DFT results

compound & symmetry & theory & remark & mixing enthalpy with respect to Pm Cd₂HgTe₃ and Pm Cd₂ZnTe₃ [meV per atom] \\
\hline
HgZnCd₄Te₆ & Pm & DFT (LDA) & doubtful: it includes the strain energy of another functional's geometry & 2.560 \\